DFT results

We ran DFT (PBE) on ZrVB4 (space group No. 71) (remark: doubtful: it includes the strain energy of another functional's geometry) and found that its energy of mixing from ZrB2 and VB2 in the P6/mmm structure is 95.13 meV/atom.